DFT results

Task: estimate the r²SCAN-D4//ωB97X-D3(BJ) result for the gas-phase dissociation MoCl2(PMe3)2 → MoCl(PMe3)2 + Cl (remark: not checked against measurements; a ground state's spin is unsure).
Answer: dissociation energy at 0 K 4.59 eV